According to N12, B2NP (P3m1, No. 156) (+3% biaxial strain in the (10-10) plane) has a lowest zone-center optical phonon frequency (negative if imaginary) of 290.4 cm^-1.

At the r2SCAN level, Ca3NBi (P6_3/mmc, No. 194) (on the lattice of Ca3NSb) shows a lowest zone-center optical phonon frequency (negative if imaginary) of 55.05 cm^-1.

According to optB88-vdW, Cd2AsI (I-42d) (at 1 GPa) has a lowest zone-center optical phonon frequency (negative if imaginary) of 15.49 cm^-1.

According to r2SCAN, NaO (P6_3/mmc, No. 194) (at 3 GPa) has a lowest zone-center optical phonon frequency (negative if imaginary) of 122.7 cm^-1, a direction-averaged optical dielectric constant of 2.486, an orientationally averaged refractive index in the long-wavelength limit of 1.577 and an extraordinary minus ordinary refractive index of 0.207.

According to rev-vdW-DF2, GaYSe3 (R3m, No. 160) has a lowest zone-center optical phonon frequency (negative if imaginary) of 40.03 cm^-1.

According to PET-OMat-S (machine-learned potential), Cd3Mg2S3Se2 (R3m) has a lowest zone-center optical phonon frequency (negative if imaginary) of 29.15 cm^-1, a mean κ_lat (T = 300 K) of 7.959 W/m-K, a κ_ph(300 K) perpendicular to the c axis of 8.885 W/m-K, a lattice thermal conductivity parallel to c (300 K) of 6.107 W/m-K and a κ_l,avg (300 K, no isotope scattering) of 8.194 W/m-K.

At the rVV10 level, InS (R3m) shows a lowest zone-center optical phonon frequency (negative if imaginary) of 45.11 cm^-1, a mean κ_lat (T = 300 K) of 9.349 W/m-K, a κ_ph(300 K) perpendicular to the c axis of 12.95 W/m-K, a lattice thermal conductivity parallel to c (300 K) of 2.152 W/m-K and a κ_l,avg (300 K, no isotope scattering) of 9.417 W/m-K.

According to PET-OMAD-S (machine-learned potential), Ti2BP (P6_3/mmc, No. 194) has a lowest zone-center optical phonon frequency (negative if imaginary) of 157.2 cm^-1.

According to HSE06, CuAuCa2 (Fm-3m, No. 225) has a lowest zone-center optical phonon frequency (negative if imaginary) of 53.46 cm^-1.

At the r2SCAN level, CaCd7O8 (P3m1) shows a lowest zone-center optical phonon frequency (negative if imaginary) of 46.09 cm^-1.

According to SevenNet-0 (machine-learned potential), Ni2YGe (P6_3/mmc, No. 194) has a lowest zone-center optical phonon frequency (negative if imaginary) of 78.94 cm^-1.

According to HSE06, CrAu2Pd (P4/mmm) has a lowest zone-center optical phonon frequency (negative if imaginary) of 95.51 cm^-1.